We ran r2SCAN on an O atom (bonded to 4 Zn; 2.67 Å from the defect) at an O vacancy holding two H (charge +2; as one H on metal and a hydroxyl; the missing O was bonded to 4 Zn; nearest metals Zn at 1.9 Å, Zn at 2.0 Å, Zn at 2.2 Å, Zn at 2.4 Å and Zn at 2.7 Å) in amorphous In-Zn mixed oxide with a molar In-to-Zn ratio of 1:5 (remark: not checked against measurements; a learned potential made the glass; without the cell's charged background, about 0.2 eV higher per unit of positive charge; with the core hole its sign may differ) and found that its initial-state O 1s core-level binding energy shift relative to the O average in the defect-free film is -0.01 eV and its O 1s binding energy shift in the initial-state approximation, relative to the same atom without the defect is 0.17 eV.
We ran HSE06 on r²SCAN geometries on an O atom (bonded to 3 Ga; 2.72 Å from the defect) at interstitial H (charge +1; as a hydroxyl; nearest metals Ga at 2.3 Å, Ga at 2.5 Å, Ga at 2.5 Å, Ga at 2.9 Å and Zn at 3.0 Å) in amorphous In-Ga-Zn oxide (In:Ga:Zn = 2:3:1) (remark: such values missed their lab check; a learned potential made the glass; includes a lasting rearrangement of the glass) and found that its ¹⁷O quadrupole coupling constant (C_Q) is 6.38 MHz.
When an O atom (in C4H10O2P; bonded to P, and to W of the surface; accepting an H bond from O) of reacted BuPO3H2 (split into C4H10O2P (on W) and OH (on W)) on W(110) (clean surface) (at a coverage of 0.67/nm²) is calculated with PBEsol ΔSCF on r²SCAN+rVV10 geometries (remark: not checked against measurements; other products may be lower), the core-level O 1s binding-energy shift (relative to O bonded to P in gaseous BuPO3H2, after adding the adsorbate-free surface's work function) is -0.80 eV.
We ran r2SCAN on W substituting for Mo at the tetragonal MoSi2(110)/Ti-terminated TiN(111) coincidence interface (solute coverage 1 atom per 0.71 nm², 4:9 coincidence cell, 0.1° rotation, TiN strained 0.9% and 0.6%) (remark: not checked against measurements; an idealized interface, with no sites tried inside the TiN) and found that its energy change on moving the solute from a substitutional site in bulk MoSi2 to the most stable segregation site is -0.05 eV.